DFT results

compound, space group, method, heat of formation [eV per atom]
intermetallic DyPdBi, "F-43m, no. 216", DFT-r2SCAN, -1.07